Computed values

Task: estimate the r2SCAN meta-GGA result for the AuSn(10-10) surface (space group P63/mmc) (NiAs-type structure, 18.9 Å slab, relaxed in the 1×1 cell, cut between atomic planes 1.26 Å apart, with Sn outermost on both sides, for the Au atom 1.18 Å below the outermost atom).
Answer: vertical shift from the bulk lattice site (positive towards the vacuum) -0.13 Å, lateral displacement relative to the bulk-terminated position 0.00 Å, q_Bader -0.66 e and closest Au-Sn contact 2.793 Å

Task: estimate the r2SCAN meta-GGA result for the Pd2Al3(11-20) surface (space group P-3m1) (D5₁₃, 16.9 Å slab relaxed in a 1×1 surface cell, cut between planes 2.11 Å apart, Pd and Al outermost on both faces, Al atom 2.11 Å below the top atom).
Answer: vertical shift from the bulk lattice site (positive towards the vacuum) 0.01 Å, lateral displacement relative to the bulk-terminated position 0.00 Å, q_Bader 1.84 e and closest Al-Pd contact 2.501 Å

Task: estimate the GGA-PBEsol result for the step along [1-10] on the (110) surface of MoSi2 (C11b structure, unreconstructed, one layer high, from the vicinal (3 3 -2) surface with terraces 11.7 Å wide, lowest-energy edge termination in PBEsol at midway chemical potentials, whose least coordinated atom is Si with 5 neighbours, with 1 more Si atom per period than the crystal and its terraces would have, mean over the Mo atoms with 8 neighbours within 3.13 Å).
Answer: atomic shift from the bulk-truncated position perpendicular to the vicinal plane (positive toward the vacuum) -0.11 Å, average change from bulk in the lengths of bonds to neighboring atoms -1.2 % and centroid of the occupied d-projected DOS with respect to E_F -2.42 eV

Q: What does r2SCAN meta-GGA give for the NbAs(001) surface (space group I41md) (NbAs-type structure, 17.6 Å slab relaxed in a 1×1 surface cell, cleaved between planes 1.97 Å apart, Nb-terminated on one side and As-terminated on the other, on the Nb-terminated face, for the Nb atom 1.00 Å below the topmost atom) (remark: r2SCAN probably overstates the clean faces' magnetism; the clean faces are a reconstruction, which may need heat to form)?
A: The vertical shift from the bulk lattice site (positive towards the vacuum) is -1.18 Å, the lateral displacement relative to the bulk-terminated position is 1.73 Å, the q_Bader is 0.96 e and the closest Nb-As contact is 2.642 Å.

Q: What does GGA-PBEsol give for the step edge parallel to [-12-10] between (10-10) terraces of Co (space group P63/mmc) (average over 8-fold coordinated Co atoms (cutoff 2.92 Å) on the unreconstructed (20-21) vicinal surface, monolayer-high steps, 7.9 Å wide terraces with closely spaced top two planes, PBEsol minimum-energy edge termination with 8-fold coordinated Co as its least coordinated atom)?
A: The atomic shift from the bulk-truncated position perpendicular to the vicinal plane (positive toward the vacuum) is -0.08 Å, the average change from bulk in the lengths of bonds to neighboring atoms is -1.1 %, the centroid of the occupied d-projected DOS with respect to E_F is -2.02 eV and the local magnetic moment is 1.75 μ_B.

Q: What does r2SCAN meta-GGA give for the Si2N2O(110) surface (space group Cmc21) (sinoite structure, axes c < b < a, 18.7 Å slab, relaxed in the 1×1 cell, cut between atomic planes 1.47 Å apart, with N outermost on both sides, for the N atom 1.14 Å below the outermost atom)?
A: The vertical shift from the bulk lattice site (positive towards the vacuum) is -0.02 Å, the lateral displacement relative to the bulk-terminated position is 0.02 Å, the q_Bader is -2.32 e and the closest N-Si contact is 1.673 Å.

Task: estimate the r2SCAN meta-GGA result for the (111) surface of IrAl (space group Pm-3m) (15.5 Å slab, relaxed in the 1×1 cell, cut between atomic planes 0.86 Å apart, with Al outermost on one side and Ir on the other, on the side cut with Ir outermost, for the Al atom 0.57 Å below the outermost atom) (remark: r2SCAN probably overstates the clean faces' magnetism).
Answer: vertical shift from the bulk lattice site (positive towards the vacuum) 0.07 Å, lateral displacement relative to the bulk-terminated position 0.00 Å, q_Bader 1.99 e and closest Al-Ir contact 2.508 Å

Q: What does r2SCAN meta-GGA give for the CuZn(111) surface (space group Pm-3m) (Zn atom 1.30 Å below the topmost atom on the Zn-terminated side of a relaxed 16.9 Å thick (1×1) slab, other side Cu-terminated, cleaved between planes 0.84 Å apart) (remark: may depend on the slab's thickness)?
A: The vertical shift from the bulk lattice site (positive towards the vacuum) is 0.19 Å, the lateral displacement relative to the bulk-terminated position is 0.00 Å, the q_Bader is 0.16 e and the closest Zn-Cu contact is 2.459 Å.